Simulation summary

compound, symmetry, system, theory, remark, result
orthorhombic SrMg2Ag, Cmcm, -, BEEF-vdW, "doubtful: the k-mesh, or the interpolation on it, may be too coarse", density of states within about 0.2 eV of the Fermi energy 0.558 states/eV per atom
Pt3SeS3Te2, P3m1, -, HSE06+D3(BJ), -, density of states within about 0.2 eV of the Fermi energy 0.107 states/eV per atom
tetragonal Mg2AuInS4, I-42m, +2% biaxial strain in the (001) plane, HSE06, -, length of lattice vector a 5.883 Å; length of lattice vector c 10.89 Å; crystal density 4.305 g/cm³; mean nearest-neighbor separation 2.474 Å; shortest In–X distance (X in the first shell) 2.473 Å; maximum first-shell bond length around indium 2.473 Å
tetragonal Cs2IrCl2Br4, I4/mmm, -, SevenNet-0 (machine-learned potential), -, V/N 35.8 Å^3/atom
orthorhombic CH4N2O, P2_12_12, at 1 GPa, LDA, doubtful, conduction-band effective mass 2.61 m_e
orthorhombic copper zinc silicon sulfide, -, +1.5% uniaxial strain along [001], r²SCAN, -, median photon energy of the optical transitions 6.138 eV; E(ε) − E(0) 1.818 meV/atom; stress along the uniaxial loading direction (positive for tension) 2.249 GPa
monoclinic Rh7Sn3, C2/m, +3% uniaxial strain along [010], r²SCAN, -, theoretical band gap Eg 0.00 eV
monoclinic SnPb5S6, P2/m, -, HSE06, -, theoretical minimum direct energy gap 0.506 eV
tetragonal LaCoPdSb2, P4/nmm, -, HSE06, -, density of states within about 0.2 eV of the Fermi energy 0.295 states/eV per atom
Bi3AsS2Te4, R3m, -, HSE06+D3(BJ), -, theoretical minimum direct energy gap 0.650 eV
rhombohedral KCd2BO3F2, R32, -, PBEsol, -, hole eff. mass (directional harmonic avg.) 2.183 m_e
tetragonal Hf4MoSi3, I4/mcm, +0.8% biaxial strain in the (110) plane, SevenNet-0 (machine-learned potential), -, V/N 17.4 Å^3/atom
monoclinic FeBi2F8, C2/m, "+1.5% biaxial strain in the (001) plane, other dimensions held", r²SCAN, -, max. atomic spin moment ms 3.540 μB; E(ε) − E(0) 3.419 meV/atom; average of the two in-plane principal stresses (tension taken as positive) 2.445 GPa
UPd5Al2, I4/mmm, +2.25% biaxial strain in the (110) plane, PBEsol+SOC, -, total magnetic moment per atom 0.22 Bohr magnetons per atom
trigonal CsMgIrCl6, P312, -, vdW-DF-cx, -, V/N 29.3 Å^3/atom
triclinic ordered In0.5Ga0.5BP2, P1, -, HSE06, -, formation energy from the elements -0.10 eV atom⁻¹